Simulation summary

* TiO2 in the rutile structure with Si occupying 1 of the Ti sites in 16 formula units, stress-free, space group Fmmm: HSE06 on r2SCAN+rVV10 geometries (remark: not checked against measurements) calculated band gap 3.3 eV
* CHCCHCC* → CHCC* + CHC* on Al/Ir-terminated IrAl(110): harmonic transition-state theory on RPBE//rev-vdW-DF2 base-10 logarithm of the forward reaction rate constant in s⁻¹ at 200 °C -10.5, base-10 logarithm of the forward reaction rate constant in s⁻¹ at 300 °C -6.3, base-10 logarithm of the forward reaction rate constant in s⁻¹ at 400 °C -3.4, 300 °C reverse rate constant per site at unit coverages, log10(k/s⁻¹) 3.2
* gallium phosphide (GaP) in F-43m, Si_Ga at the (111) CTB, rotation twin, charge state +1, relative to the same bulk site on the lower-energy side of the polar boundary: r2SCAN (VASP) (remark: not checked against measurements; uncertain by about 0.005 eV from the potential step across the fault) relative energy of the site in a hexagonally stacked layer 1.2 Å from the fault centre towards the anion-terminated face 0.014 eV, E_seg (cubic stacking, 2.0 Å from the fault midplane toward the cation face) -0.013 eV, site energy at 4.3 Å from the fault center toward the anion face (cubic stacking) 0.001 eV, E_seg (cubic stacking, 5.1 Å from the fault midplane toward the cation face) 0.001 eV, site energy at 7.5 Å from the fault center toward the anion face (cubic stacking) 0.001 eV
* one Zr atom on free-standing monolayer 1H-WS2 with one W vacancy: RPBE on r2SCAN+rVV10 geometries (remark: the same calculation in r2SCAN+rVV10 missed its lab check) E_bind at the most favourable binding site, free-atom reference, positive when bound 12.22 eV, energy at the global minimum site vs. adatom on the pristine sheet -10.46 eV